Simulation summary

## Bi3ScS6 (P2_1/m), conduction electrons
HSE06 + spin-orbit coupling results
thermoelectric power at 600 K and a carrier density of 1e+21 cm⁻³: -29 μV K⁻¹